Compound  System  Theory  Nearest Ir neighbour distance from the O solute [angstrom]  Bader partial charge of the O impurity atom [e]  Volume of the Voronoi polyhedron around the O solute [Å3]
O at the Σ5 (001) twist GB in fcc Ir  most stable site, one solute atom per 0.74 nm²  r²SCAN  1.99  -0.87  14.6